First-principles data

r2SCAN+D3(BJ) predicts that Na2CdSnSe3S [P1] (remark: doubtful: it includes the strain energy of another functional's geometry) has a formation energy referenced to the I-4 phases of Na2CdSnS4 and Na2CdSnSe4 of 0.528 meV atom⁻¹.
r2SCAN+D3(BJ) predicts that Na2CdSnSeS3 [P1] (remark: doubtful: it includes the strain energy of another functional's geometry) has a formation energy referenced to the I-4 phases of Na2CdSnS4 and Na2CdSnSe4 of 0.674 meV atom⁻¹.